Computed values

According to TPSSh, Al2InNP2 (I-4m2) (-4.5% strain along the [001] axis, no transverse cell relaxation) has a calculated Eg of 1.27 eV. At the r2SCAN+D3(BJ) level, GaTlMg2Li2O6 (C2) ((001) biaxial strain, ε = +1.5%) shows a low-frequency dielectric constant of 20.8. According to GGA-PBEsol, Mg6BeSe3Te4 (R3m) has an arithmetic mean of the Voigt and Reuss shear moduli of 14.02 GPa, a VRH-averaged elastic modulus E of 37.90 GPa, a second-order elastic constant C11 of 64.05 GPa, a second-order elastic constant C12 of 31.02 GPa and a second-order elastic constant C13 of 29.08 GPa. At the AM05+SOC level, bismuth oxytelluride (I4/mmm) (+3% strain along the [001] axis, no transverse cell relaxation) shows an average DOS within approximately ±0.2 eV of the Fermi level of 0.113 states/eV per atom.